Simulation summary

compound & symmetry & case & functional & remark & result \\
\hline
4H-carborundum & P6$_3$mc, hexagonal & C$_{Si}$–Mg$_{Si}$, on a hexagonal Si lattice site and a quasi-cubic Si lattice site, respectively, total spin moment 3 μB in the +1 charge state and 2 μB in the 0 charge state & HISS & the spin is unsure & generalized coordinate change ΔQ, charge states +1/0 0.90 amu^½ Å; largest atomic displacement between the +1 and 0 charge states 0.10 Å \\
α-aluminum(III) oxide & R$\bar{3}$c, rhombohedral & As$_{Al}$, total spin moment of 0 μB in the -2 charge state and 1 μB in the -3 charge state & HISS & one charge is never the lowest (negative U) & generalized coordinate change ΔQ, charge states -2/-3 3.32 amu^½ Å; largest atomic displacement between the -2 and -3 charge states 0.28 Å \\
gallium mononitride & - & F$_{N}$–Mn$_{Ga}$, total spin moment of 4 μB in the 0 charge state and 5 μB in the -1 charge state & r²SCAN & one charge is never the lowest (negative U); may be a broken-symmetry spin state; it has rearranged away from the named sites & generalized coordinate change ΔQ, charge states 0/-1 5.33 amu^½ Å; largest atomic displacement between the 0 and -1 charge states 0.58 Å \\
diamond cubic Si & Fd-3m & Bi on Si's site next to interstitial N, net spin 0 μB at charge +2 and 1 μB at charge +1 & HSE06 & - & generalized coordinate change ΔQ, charge states +2/+1 1.98 amu^½ Å; largest atomic displacement between the +2 and +1 charge states 0.20 Å \\
β-gallium sesquioxide & - & Mo$_{Ga}$, Ga site, CN = 6 (O), d$_{avg}$ = 2.00 Å, M = 1 μB (q = +2), 2 μB (q = +1) & DD-r2SCAN & - & generalized coordinate change ΔQ, charge states +2/+1 1.85 amu^½ Å; largest atomic displacement between the +2 and +1 charge states 0.13 Å \\
aluminium nitride & - & W$_{Al}$, total spin moment of 1 μB in the +2 charge state and 2 μB in the +1 charge state & HSE06 & - & generalized coordinate change ΔQ, charge states +2/+1 1.68 amu^½ Å; largest atomic displacement between the +2 and +1 charge states 0.10 Å \\
cubic Y2O3 & Ia-3 & Sb on Y's site, on the Y site with 6 O neighbours at a mean 2.28 Å, net spin 0 μB at charge +2 and 1 μB at charge +1 & HSE06 & one charge is never the lowest (negative U) & generalized coordinate change ΔQ, charge states +2/+1 1.99 amu^½ Å; largest atomic displacement between the +2 and +1 charge states 0.22 Å \\